LDA gives MgTi (space group No. 123) (remark: doubtful) an E$_{form}$ of 0.24 eV atom⁻¹.
r2SCAN gives SnTiSr$_2$O$_6$ (space group No. 123) an E$_{form}$ of -2.98 eV atom⁻¹.